When the Sc–N complex (Sc(Ga)–Nᵢ) in wurtzite GaN (charge +2, spin 1/2, about Cs symmetry, nucleus: Ga with 4 N at 1.91 to 2.01 Å, 4.54 Å from the atom with the most spin, mean of 2 alike) is calculated with DFT-HSE06 (remark: the isotropic part lacks core polarization), the isotropic ⁶⁹Ga hyperfine coupling a is 7.01 MHz and the axial ⁶⁹Ga hyperfine coupling b (A∥ = a + 2b) is 1.15 MHz.
We ran DFT-PBEsol on the band of the symmetric Si-Cl stretch of Cl bonded to Si (mixed with the skeletal bend at Si bonded to two Cl, O and Si; Si-Si stretch of Si bonded to three Cl and Si; the 3rd highest in wavenumber of 3 such; one mode per cell) at the reacting site after the step O-H* + Si2Cl6 → O-Si(SiCl3)Cl2* + HCl (SiCl3 = trichlorosilyl) on amorphous InGaZnO4 with 6.9 OH per nm² (1.2 nm² cell) (remark: such values missed their lab check in r2SCAN+rVV10; one small patch, and a learned potential made the glass; the product may have lower forms) and found that its harmonic wavenumber is 340 cm-1.
When N on O's site near the interface of amorphous Al2O3 on amorphous InGaZnO4 (5.2 Å into the amorphous Al2O3 from interface 2, at a site bonded to 3 Al) is calculated with DFT-HSE06 (remark: one site in one model; a metastable level; includes a wider rearrangement of the stack; not converged with the cell's size; this method missed its lab check; includes rebonding), the vertical level above valence band of amorphous InGaZnO4 (charge +1 to +2) is 0.08 eV, the relaxation energy after the vertical transition (charge +1 to +2) is 2.10 eV and the mass-weighted displacement ΔQ between the charge states (+2/+1) is 6.9 amu^½ Å.
We ran DFT-HSE06 on Ga at the Ca position (GaCa) in cubic CaF₂ (Fm3̄m) (remark: a charge may not be stable; the host's gap may be too narrow; this method missed its lab check) and found that its transition level above valence band (-1/-3) is 9.37 eV, its transition level below conduction band (-1/-3) is 0.07 eV, its transition level above valence band (-3/-4) is 9.40 eV and its transition level below conduction band (-3/-4) is 0.05 eV.
When the reaction Ga-O-H* + Zr(NMe2)4 → Ga-O-Zr(NMe2)3* + HNMe2 (next cycle's ligand exchange; following O-H* + GaMe3 → O-GaMe2* + CH4 and then O-GaMe2* + H2O → O-GaMe(OH)* + CH4 and then O-GaMe(OH)* + H2O → O-Ga(OH)2* + CH4; the grafted Ga is bonded to one O and one OH of the surface) on α-cristobalite SiO2(101) with 4.9 single silanols per nm² (1.63 nm² cell) is calculated with HSE06-D3(BJ)//r2SCAN+rVV10 (remark: not checked against measurements; includes a rearrangement of the surface; the starting surface has a lower form), the adsorption energy before reaction (negative if bound) is -2.41 eV.
We ran ωB97M-V/SMD//B3LYP-D4 on the aqueous cleavage of the Si-N bond of Si(OH)3-NH2 (a cluster model of silicon nitride) by HF2⁻ (1 further explicit water, etchant at 1 mol/L, associative path) (remark: this method missed its lab check; with so few waters the barrier may be far off; ωB97M-V's Si-N barriers are far below those from measured etch rates) and found that its gas-phase electronic part of the Gibbs energy barrier at 25 °C is -73.5 kJ/mol, its continuum solvation part of the Gibbs energy barrier at 25 °C is 56.2 kJ/mol, its zero-point part of the Gibbs energy barrier at 25 °C is 12.6 kJ/mol, its thermal enthalpy part of the Gibbs energy barrier at 25 °C is -2.5 kJ/mol and its entropic (-TΔS) part of the Gibbs energy barrier at 25 °C is 54.3 kJ/mol.
When the gas-phase ligand exchange GaH2F + SiH4 → GaH3 + SiH3F is calculated with ωB97X-D3(BJ), the Ga-F distance (reacting bond in the first reactant) is 1.76 Å, the Ga-F Mayer bond order (reacting bond in the first reactant) is 0.95, the Hirshfeld charge on the Ga in the first reactant is 0.54 e, the Si-H distance (reacting bond in the second reactant) is 1.48 Å, the Si-H Mayer bond order (reacting bond in the second reactant) is 0.96 and the Hirshfeld charge on the Si in the second reactant is 0.29 e.
We ran rev-vdW-DF2//r2SCAN+rVV10 on the ligand transfer F* + TiCl4 → Cl* + TiFCl3, which hands Cl to a top Al atom (originally bonded to 5 F; already with 2 Cl in place of as many F) on fivefold-coordinated site on the α-AlF₃ (011̄2) surface (A = 1.92 nm² per surface cell) (remark: not checked against measurements; other bonds change too; the ligand ends on another atom) and found that its reaction energy (from the separated reactants to the separated products) is 0.03 eV.
When a single tungsten adatom on Al(111) whose surface layer is a quarter Mg is calculated with RPBE (remark: not checked against measurements; the adatom is metastable, as it's lower once it enters or rearranges the surface; functionals disagree on its spin; the added element's arrangement is assumed), the hopping diffusion barrier in the easiest direction is 0.571 eV and the barrier for exchange with a surface atom is 0.144 eV.
We ran DFT-r2SCAN on the Si–H complex (Si(Y)–Hᵢ) in cubic Y₂O₃ (charge state 0, at the Y site with 6 O neighbors at 2.28 Å) (remark: such values missed their lab check) and found that its initial-state O 1s binding-energy shift from the perfect crystal (mean over 3 atoms 2.0 Å from the defect's centre) is 0.96 eV, its initial-state O 1s binding-energy shift from the perfect crystal (mean over 3 atoms 2.6 Å from the defect's centre) is -0.66 eV and its initial-state O 1s binding-energy shift from the perfect crystal (mean over 3 atoms 4.0 Å from the defect's centre) is -0.08 eV.
When the reaction La(N2H4)2* + 3 Cl* → La vacancy + LaCl3(N2H4)2(g) at a top La atom (originally bonded to 8 Cl) on LaCl₃(101̄0) facet (A = 1.96 nm² per surface cell) is calculated with ωB97M-V//r2SCAN+rVV10 (remark: not checked against measurements; a state may be metastable), the desorption energy of the etch product is 4.87 eV.
When the band of the C-C stretch of CH bonded to two C and two Ru (mixed with the bend of CH bonded to two C and Ru; the higher in wavenumber of 2 such; one mode per cell) at the reacting site after the step RuCp2 → C10H9Ru* + H* (RuCp2 dissociates at a C-H bond of a ring) on clean Ru(0001) surface (A_cell = 1.0 nm²) is calculated with rev-vdW-DF2 (remark: such values missed their lab check in r2SCAN+rVV10; the product may have lower forms), the harmonic wavenumber is 974 cm-1.
When Be dissolved in trigonal V₂N (P3̄1m) (chemical potentials bounded by the elemental phases or spontaneous vacancy formation, competing compounds not considered) is calculated with optB86b-vdW on r2SCAN geometries (remark: the same calculation in r2SCAN missed its lab check; this route is in doubt), the equilibrium activation energy of diffusion by V vacancies, from its most stable site (V-rich) is 5.20 eV and the equilibrium activation energy of diffusion by V vacancies, from its most stable site (N-rich) is 3.31 eV.
We ran transition-state theory on PBEsol on a single Mg adatom on Rh(111) (remark: the same calculation in r2SCAN+rVV10 missed its lab check on barriers) and found that its rate per path of hopping in the easiest direction (25 °C) is 1e+11 s⁻¹.
When the band of the bend of OH bonded to two Hf (mixed with the symmetric Hf-O stretch of OH bonded to two Hf; the 5th highest in wavenumber of 5 such; 2 modes per cell) at the reacting site before the step O-H* + MoO2Cl2 → O-MoO2Cl* + HCl on amorphous HfO₂ surface model (OH coverage = 6.7 nm⁻²) (A_cell = 1.2 nm²) is calculated with DFT-PBEsol (remark: not checked against measurements; one small patch, and a learned potential made the glass; less sure, as it couples to atoms that were held), the infrared intensity (per cell, field normal to the surface) is 23 km/mol.
When Ce at the Al position (CeAl) in wurtzite AlN (P6₃mc) (neutral charge state, 1 unpaired electron, defect concentration 1 × 10²⁰ cm⁻³) is calculated with r2SCAN + T-matrix and Boltzmann transport (remark: this method missed its lab check; leaves out scattering by the defect's spin or reorientation), the mean phonon-defect scattering rate (2 THz) is 11 ns⁻¹, the mean phonon-defect scattering rate (3 THz) is 770 ns⁻¹, the mean phonon-defect scattering rate (4 THz) is 160 ns⁻¹, the mean phonon-defect scattering rate (6 THz) is 88 ns⁻¹, the mean phonon-defect scattering rate (8 THz) is 110 ns⁻¹ and the mean phonon-defect scattering rate (12 THz) is 110 ns⁻¹.
When interstitial O near the interface of SiO2 on Si0.75Ge0.25(110) strained to Si (3.3 Å into the amorphous SiO2 from interface 1, bonded to 2 Si at charge 0, bonded to 2 Si at charge -2) is calculated with HISS (remark: one site in one model; its rebonding leaves an atom further out short of a bond; not converged with the cell's size; the same calculation in HSE06 missed its lab check), the effective correlation energy U (charge -1) is 0.75 eV.
When amorphous Ta₃N₅ with one added Ge atom (net charge +4, Fermi energy at midgap, cell average over ground-state sites) is calculated with DD-PBE0 on r2SCAN geometries (remark: not checked against measurements; a learned potential made the glass), the solution energy (against a free Ge atom) is -5.25 eV.
When a Zn atom (bonded to 4 O; 3.26 Å from the defect) at an O vacancy with one H 4.1 Å away (charge -1; as H on metal; the missing O was bonded to 2 In and 2 Zn; the metals nearest to the vacant site are Zn at 1.6 Å, In at 1.8 Å, In at 2.5 Å, In at 3.1 Å and Zn at 3.3 Å) in amorphous oxide of In and Zn in the atomic ratio 1:1 is calculated with LAK on r2SCAN geometries (remark: such values missed their lab check; a learned potential made the glass; metals trap two of the electrons, and in HSE06 such forms are almost never as stable as charge +1), the quadrupole coupling C_Q of ⁶⁷Zn is 19.9 MHz.
When an O atom (bonded to 4 In; 3.52 Å from the defect) at an O vacancy (charge 0; the missing O was bonded to 4 In; nearest metals In at 1.8 Å, In at 1.9 Å, In at 2.2 Å, In at 2.9 Å and In at 3.5 Å) in amorphous form of In₂O₃ is calculated with LAK on r2SCAN geometries (remark: such values missed their lab check; a learned potential made the glass; it may ionize in a larger cell), the quadrupole coupling C_Q of ¹⁷O is 2.48 MHz.
We ran r2SCAN+rVV10 on a shorted capacitor of tetragonal (P4mm) PbZr0.5Ti0.5O3 (001) between V(001) electrodes (16 cation planes thick, ending in (Zr,Ti)O2 below and PbO above, ordered alloy, bcc V strained to fit the film, single domain, polarized away from the top interface, at the interface that the polarization points away from) (remark: not checked against measurements; the electrode is strained by up to 5.3%; an interface reacted) and found that its areal density of contacts from the film's O to the electrode's V is 31.4 per nm², its shortest length of contacts from the film's O to the electrode's V is 2.00 Å, its mean length of contacts from the film's O to the electrode's V is 2.02 Å, its areal density of contacts from the film's Pb to the electrode's V is 25.2 per nm², its shortest length of contacts from the film's Pb to the electrode's V is 3.02 Å and its mean length of contacts from the film's Pb to the electrode's V is 3.07 Å.
When the F–N complex (FO–NO) in C-type Sc₂O₃ (minimum-energy configuration at every charge state) is calculated with DFT-HSE06 (remark: the supercell may bias an open shell's anisotropy; not checked against measurements), the lowest principal value of the elastic dipole (positive if it expands the crystal) (charge +1, Fermi level at the valence band top) is 2.9 eV, the middle principal value of the elastic dipole (positive if it expands the crystal) (charge +1, Fermi level at the valence band top) is 3.7 eV and the highest principal value of the elastic dipole (positive if it expands the crystal) (charge +1, Fermi level at the valence band top) is 6.0 eV.
When the ligand transfer F* + TiCl4 → Cl* + TiFCl3, which hands Cl to a top Zr atom (originally bonded to 6 F; already with 2 Cl in place of as many F) on β-ZrF₄(100) surface (A = 1.54 nm² per surface cell) is calculated with r2SCAN+rVV10 (remark: not checked against measurements; other bonds change too), the reaction energy (from the separated reactants to the separated products) is 0.21 eV, the reaction energy (from the separated reactants to the adsorbed products, before desorption) is -0.93 eV and the desorption energy of the gaseous product is 1.14 eV.
When Si diffusion along the coincidence interface of Mo(110) with Si-terminated 3C-SiC(111) (6:5 supercell match, relative rotation 19.5°, with the strain (2.3% and 0.2%) applied to SiC) is calculated with DFT-PBEsol (remark: the same calculation in r2SCAN missed its lab check; an idealized interface), the energy of the substitutional Si above the most stable state of Si there is 0.00 eV.
When AgScP₂Se₆ monolayer, CuInP₂S₆ structure type (nonpolar reference, fully relaxed) is calculated with r2SCAN+rVV10 (remark: not checked against measurements; it has no polar well), the energy relative to the polar form is 0.0 meV per 10-atom cell.
When the reactant complex (RC) of the protolysis Sn(OH)₂Cl₂(g) + H₂O(g) → Sn(OH)₃Cl(g) + HCl(g) (total electron spin 0) is calculated with ωB97X-D3(BJ), the H-Cl distance (bond that the reaction forms) is 3.82 Å and the H-Cl Mayer bond order (bond that the reaction forms) is 0.00.
We ran r2SCAN+rVV10 on Zn₀.₆₇Mg₀.₃₃O:Be (4.17 cat%), layered hexagonal structure with the layers fixed flat (no applied stress, one SQS realization with cell contents Zn₃₀Mg₁₆Be₂O₄₈) (remark: not checked against measurements) and found that its lattice constant a is 3.404 Å and its lattice constant c is 4.360 Å.
When perovskite SrHfO3 with 1 Ce for Hf in 8 formula units (stress-free, space group P-1) is calculated with r2SCAN+rVV10 (remark: not checked against measurements), the share of O in the valence band edge is 0.83, the share of Ce in the valence band edge is 0.12 and the share of Ce in the conduction band edge is 0.99.
When the Mg–Ti complex (MgSi–TiSi) in beta-Si₃N₄ (P6₃/m) (total magnetic moment 0 μB for q = -2 and 1 μB for q = -3) is calculated with DFT-HSE06 (remark: the pair isn't bound at some charges; such values missed their lab check), the emission width at 0 K (hole capture at charge -3) is 0.58 eV.
When the MoO(CH₂CHCH₂)* fragmentation step giving MoO* + CH₂CHCH₂* on an Mo(111) slab is calculated with r2SCAN+rVV10//rev-vdW-DF2 (remark: this method puts whole depositions too far uphill), the reaction energy (each species adsorbed separately) is 0.32 eV.
We ran r2SCAN on r2SCAN+rVV10 geometries on the reaction Si-N + H2 → Si-H + H-N of one molecule with one Si-N bond in hydrogenated amorphous SiCN with 21 atomic percent hydrogen (simulated as Si₄₆N₃₂C₂₆H₂₈) (single bond of length 1.87 Å chosen for a low saddle-point energy, nearest neighbours 3 N and 1 C for the attacked Si and 3 Si for the leaving N, angles to the bond at the latter 108° and 133°) (remark: the same calculation in r2SCAN+rVV10 missed its lab check on reaction energies; the glass is a bond-switching model; this glass's gap and easiest reactions may be those of defects) and found that its reaction energy (from the free gas and the empty glass, negative if favourable) is -0.67 eV.
We ran HSE06 on r2SCAN geometries on phosphorus on the carbon site at the undissociated screw dislocation in cubic SiC (F4̄3m) (Burgers vector 1/2⟨110⟩, line along ⟨110⟩, core structure: glide set, reconstructed with a double period, one defect per 12.3 Å of line) (remark: the same calculation in r2SCAN missed its lab check in Si) and found that its binding energy to the dislocation (positive if they attract, Fermi level 0.49 eV above the valence band) is 1.40 eV and its binding energy to the dislocation (positive if they attract, Fermi level 2.23 eV above the valence band) is 1.40 eV.